Compound & Space group & Case & Theory & E$_{g}$ (r2SCAN+U, own U, V = 0) [eV] \\
\hline
orthorhombic MgMnS$_{2}$ & Pbcn & element: Mn & r²SCAN+U (U by linear response) & 3.51 \\